At the PBEsol level, Ta3Ti3N4 (P4mm) shows an electron-phonon resistivity at 300 K of 39 μΩ-cm.

At the r2SCAN level, F1 Lu1 Se1 (#129) shows a theoretical band-gap energy of 1.6 eV.